Compound, System, Theory, Remark, Ni 2p3/2 binding energy shift relative to the substrate peak [eV]
"clean NiSi(010) (Pnma setting, b the shortest axis)", "Ni atom (bonded to 8 C) of intact adsorbed NiCp2, coverage 0.89 per nm²", RPBE ΔSCF on r2SCAN+rVV10 geometries, "its lab check passed, but had no case like this; the thin slab distorts; the surface is metastable, as it has a lower form; partly dissociated, with a bond stretched by over 18%; a charge-transfer final state, so the main line may lie higher; less sure for a transition metal in a compound", -0.45